Calculated properties

Sn3Y (Pm-3m, cubic); PBEsol; mean Fermi velocity: 7.771 10⁵ m/s